Computed values

With PET-MAD-S 1.6 (machine-learned potential), we obtain for cubic KZn2Ga intermetallic (#216) (remark: doubtful: the cell is unstable against strain in DFT) an elastic constant C11 of 35.20 GPa, an elastic constant C12 of 24.32 GPa and an elastic constant C44 of -61.95 GPa.

With PET-OMAD-S (machine-learned potential), we obtain for cubic In (#221) (1 GPa) an elastic constant C11 of 96.15 GPa, an elastic constant C12 of 17.31 GPa and an elastic constant C44 of -11.58 GPa.

With PET-MAD-S 1.6 (machine-learned potential), we obtain for B2 AgBr an elastic constant C11 of 89.88 GPa, an elastic constant C12 of 18.08 GPa and an elastic constant C44 of -12.32 GPa.

Calculations on CuF (F-43m) with PET-OMat-S (machine-learned potential) yield an elastic constant C11 of 63.83 GPa, an elastic constant C12 of 68.25 GPa and an elastic constant C44 of -66.10 GPa.

With MACE-MPA-0 (machine-learned potential), we obtain for rhombohedral Pd3Cu3Sn2 intermetallic (#166) an elastic constant C11 of 193.8 GPa, an elastic constant C12 of 105.3 GPa, an elastic constant C13 of 77.00 GPa, an elastic constant C33 of 207.8 GPa and an elastic constant C44 of 19.44 GPa.

Calculations on tetragonal aluminum niobium oxide AlNbO4 (#115) (with the lattice vectors of ScNbO4) with PBE yield an elastic constant C11 of 262.5 GPa, an elastic constant C12 of 201.5 GPa, an elastic constant C13 of 23.64 GPa, an elastic constant C33 of 193.2 GPa and an elastic constant C44 of -1005 GPa.

Calculations on rhombohedral gallium scandium oxide GaScO3 (#160) with PBEsol (remark: doubtful: the cell is unstable against strain in DFT) yield an elastic constant C11 of 247.8 GPa, an elastic constant C12 of 243.5 GPa, an elastic constant C13 of 73.32 GPa, an elastic constant C33 of 278.8 GPa and an elastic constant C44 of 54.04 GPa.

With PBE, we obtain for rock-salt ZrN (Fm-3m) (remark: doubtful) an elastic constant C11 of 533.7 GPa. Experimentally, ZrN (Fm-3m) has a C11 of 471 GPa (rock salt).

Calculations on cubic MnPtNiGa intermetallic (#216) with MACE-MPA-0 (machine-learned potential) yield an elastic constant C11 of 159.0 GPa, an elastic constant C12 of 175.0 GPa and an elastic constant C44 of 79.39 GPa.

Calculations on β-RuTa with r²SCAN (remark: doubtful: the cell is unstable against strain in DFT) yield an elastic constant C11 of 117.1 GPa, an elastic constant C12 of 346.2 GPa and an elastic constant C44 of 87.32 GPa.

With PET-OMAD-S (machine-learned potential), we obtain for tetragonal Li2HCl (#127) (remark: doubtful: the cell is unstable against strain in DFT) an elastic constant C11 of 52.51 GPa, an elastic constant C12 of 31.85 GPa, an elastic constant C13 of -7.49 GPa, an elastic constant C33 of 142.9 GPa and an elastic constant C44 of -21.02 GPa.

Calculations on rhombohedral lithium bismuth oxide LiBiO2 (#166) with PBE (remark: doubtful: the cell is unstable against strain in DFT) yield an elastic constant C11 of 140.8 GPa, an elastic constant C12 of 69.51 GPa, an elastic constant C13 of 34.30 GPa, an elastic constant C33 of 95.72 GPa and an elastic constant C44 of 15.87 GPa.